When a freestanding (1̄11)-oriented monoclinic HfO₂ (P21/c) thin film with a thickness of 6 cation layers (bare, doped with 2 Gd for Hf and 1 O vacancy per 44 Å² cell, dopants in the outermost cation layer) is calculated with PBEsol on r2SCAN+rVV10 geometries (remark: not checked against measurements), the E_sol vs. Gd₂O₃ (bixbyite, consumed) and HfO₂ (monoclinic, released) is -0.411 eV per Gd and the dopant-induced shift in the vacuum-level step ΔE_vac (dopant side minus far side) is -1.14 eV.